Calculated properties

disodium acetylide(010) surface [Immm, No. 71], 16.2 Å film / HLE17 / ionization energy: 6.4 eV
MgCa2Se3(100) surface [Immm, No. 71], 6.1 Å film / hybrid DFT (HSE06) / ionization energy: 4.6 eV
ordered Ba0.5Sr0.5Cl2(11-20) surface [R-3m, No. 166], 10.0 Å film / DFT (r2SCAN) / ionization energy: 6.5 eV
Rb2HOBr [P21/m], (010) surface, 6.6 Å film / hybrid DFT (HSE06) / ionization energy: 5.4 eV
HfSnS4, P substituting for S (next to 1 Hf and 2 Sn) in a sheet, 12.5% P / hybrid DFT (HSE06) (remark: doubtful) / ionization energy: 6.9 eV
BeLiAs(11-20) surface [P63mc, No. 186], 9.6 Å film / r2SCAN+D4 / ionization energy: 4.2 eV
ZrHfS2Se2 [Cm, No. 8], isolated sheet, 1 layer / vdW-DF3-opt2 / ionization energy: 6.0 eV
MgGaAs [C2], (100) surface, 3.7 Å film / DFT (LDA) / ionization energy: 4.5 eV
CsLiI2 [Immm], (001) surface, 8.6 Å film / hybrid DFT (HSE06) / ionization energy: 6.4 eV
bismuth oxysulphide(001) surface [Pnnm, No. 58], 5.7 Å film / DFT (LDA) / ionization energy: 5.2 eV
ordered In0.5Al0.5Cl3 [C2, No. 5], isolated sheet, 4 layers / r2SCAN+rVV10 / ionization energy: 8.2 eV
caesium ozonide(001) surface [P21/c, No. 14], 7.7 Å film / DFT (PBEsol) / ionization energy: 4.0 eV
diamond cubic elemental silicon(311) surface, 13.1 Å film, hydrogen-capped / hybrid DFT (HSE06) / ionization energy: 5.2 eV
Cd2MgSe3(100) surface [C2/m, No. 12], 11.8 Å film / mTASK / ionization energy: 5.0 eV
lithium zirconium oxide(100) surface [Cmmm, No. 65], 8.4 Å film / DFT (LDA) / ionization energy: 6.0 eV
zinc telluride(100) surface [P42/mnm, No. 136], 14.8 Å film / r2SCAN+SOC / ionization energy: 5.3 eV [measured: ZnTe (F-43m): ionisation energy = 5.79 eV]
KMnF4 [P21/c], (010) surface, 7.7 Å film / hybrid DFT (HSE06) / ionization energy: 7.7 eV
YSeF [P63/mmc], (11-20) surface, 5.9 Å film / hybrid DFT (HSE06) / ionization energy: 6.5 eV
AlGa3P3Sb(11-20) surface [R3m, No. 160], 7.9 Å film / sX-LDA / ionization energy: 5.5 eV
Hg2K2AsSb(11-20) surface [P3m1, No. 156], 9.3 Å film / PBEsol+D3(BJ) / ionization energy: 3.9 eV
zirconium disulphide, isolated sheet / HISS / ionization energy: 7.6 eV
NaGdSe2 [R-3m], (11-20) surface, 4.1 Å film / hybrid DFT (HSE06) / ionization energy: 5.9 eV
IrBaCsH6(110) surface [F-43m, No. 216], 11.7 Å film / DFT (r2SCAN) / ionization energy: 4.2 eV
dipotassium ditelluride(11-20) surface [P63/mmc, No. 194], 8.3 Å film / DFT (r2SCAN) / ionization energy: 4.0 eV